Calculated properties

Task: estimate the DFT (LDA) result for 1T-palladium diselenide (uniaxial strain ε = -1% along [1-100]).
Answer: 589 nm reflectivity 68.61 %, n(589 nm) 2.790, extinction coefficient κ (λ = 589 nm) 4.603, n(193 nm) 1.759 and extinction coefficient κ (λ = 193 nm) 1.091

Task: estimate the DFT-PBEsol result for tetragonal Hf1 Ni2 Si2 (I4/mmm) (+1.5% [100] uniaxial strain, lateral dimensions fixed).
Answer: density of states within about 0.2 eV of the Fermi energy 0.516 states/eV per atom, elastic strain energy 2.344 meV/atom and uniaxial tensile stress (negative in compression) 3.880 GPa